{"compound": "orthorhombic Al2ZnGeN4", "space_group": "Pmn2_1", "system": "start: r²SCAN, carriers: holes", "method": "G0W0 from r2SCAN", "hole mass by G0W0, in the lightest direction [mₑ]": 0.98, "hole mass by G0W0, in the heaviest direction [mₑ]": 6.63, "assured density-of-states mass of the holes by G0W0 [mₑ]": 3.18, "complexity factor of the holes by G0W0": 2.5, "assured complexity factor of the holes by G0W0": 2.5}